First-principles data

Cd5PbSe6 [R3, #146] by HSE → calculated smallest direct gap 1.963 eV